Computed values

TASK run on TiCr2 (Fd-3m) (remark: not checked against measurements) finished: G/A (ballistic) across (001) = 0.535 ×10¹⁵ S/m², G/A (ballistic) across (110) = 0.546 ×10¹⁵ S/m², G/A (ballistic) across (111) = 0.544 ×10¹⁵ S/m², direction-averaged specific Sharvin conductance = 0.546 ×10¹⁵ S/m²
DFT (PBEsol) run on FeAl6 (Cmcm), r²SCAN geometry, b < a < c setting finished: G/A (ballistic) across (001) = 0.367 ×10¹⁵ S/m², G/A (ballistic) across (100) = 0.187 ×10¹⁵ S/m², G/A (ballistic) across (010) = 0.416 ×10¹⁵ S/m², G/A (ballistic) across (110) = 0.340 ×10¹⁵ S/m², G/A (ballistic) across (101) = 0.294 ×10¹⁵ S/m², G/A (ballistic) across (011) = 0.410 ×10¹⁵ S/m²